| compound | system | functional | remark | average length of the stretching bonds [angstrom] |
|---|---|---|---|---|
| α-cristobalite SiO2(101) with 4.9 single silanols per nm² | band of the antisymmetric Hf-Cl stretch of Cl bonded to Hf (one mode per cell) at the reacting site after the step Ta-O-H* + HfCl4 → Ta-O-HfCl3* + HCl (earlier: TaCl5 binds at O-H and loses Cl as HCl, then H2O replaces the grafted group's Cl with OH, releasing HCl (four times)), 1.6 nm² cell | rev-vdW-DF2 | the product may have lower forms | 2.390 |